DFT results

ZrSi2 (Cmcm), phosphorus interstitial (P_{i}), P on the Si site with the host atom pushed off it, p(PH3) = p(H2) = 1 bar, assuming no compound formation / r2SCAN meta-GGA (remark: not checked against measurements) / common logarithm of the equilibrium P-to-host atom ratio in solid solution at 100 °C -38.4 / common logarithm of the equilibrium P-to-host atom ratio in solid solution at 400 °C -20.9 / common logarithm of the equilibrium P-to-host atom ratio in solid solution at 800 °C -12.5
AuAl2 (Fm-3m), phosphorus interstitial (P_{i}), P on the Au site with the host atom pushed off it, p(PH3) = p(H2) = 1 bar, assuming no compound formation / r2SCAN+rVV10 on rescaled r2SCAN geometries (remark: not checked against measurements; the lowest interstitial has a host atom off its site, which may take a high barrier to reach; in the undisturbed crystal it would dissolve less, bind to vacancies more strongly and perhaps move faster) / common logarithm of the equilibrium P-to-host atom ratio in solid solution at 100 °C -17.6 / common logarithm of the equilibrium P-to-host atom ratio in solid solution at 400 °C -9.0 / common logarithm of the equilibrium P-to-host atom ratio in solid solution at 800 °C -4.9